| crystal | case | method | remark | energy shift of the bands in cation layer 7 upon defect formation (EF set to zero) [eV] | energy shift of the bands in cation layer 8 upon defect formation (EF set to zero) [eV] |
|---|---|---|---|---|---|
| a shorted capacitor of polar (Pca21) HfO2 (001) between O-ended RuO2(100) electrodes | 8 cation planes thick, rutile RuO2 strained to fit the film, abrupt single-domain model, polarization counted from cubic fluorite, polarized from bottom to top, with one O moved from the film's outermost layer into the electrode at the bottom interface, one per 79 Å², neutral cell, planes counted from the interface that the polarization points away from | r2SCAN+rVV10 | not checked against measurements; an electrode reconstructed | -0.13 | -0.05 |
| TiN/Al0.67Sc0.33N/TiN stack in short circuit ((0001)-oriented wurtzite film, Ti-terminated (111) electrodes) | 8 cation planes thick, ordered alloy with zigzag chains of the rarer cation, rock-salt TiN strained to fit the film, abrupt single-domain model, polarized from bottom to top, with one added N atom in the layer of cation plane 6 from the bottom, one per 55 Å², neutral cell, planes counted from the interface that the polarization points away from | r2SCAN+rVV10 | not checked against measurements; the electrode is strained by up to 5.6% | 0.25 | 0.16 |